Computed values

- BSiGeP [#9]: HSE06 hybrid DFT calculated band gap 1.02 eV
- VW3 [#123]: WC calculated band gap 0.00 eV
- SrMg3Cd2 [#191]: r2SCAN meta-GGA calculated band gap 0.00 eV
- InAl2N3 [I-4m2], +1.5% uniaxial strain along [110]: HLE17 calculated band gap 2.13 eV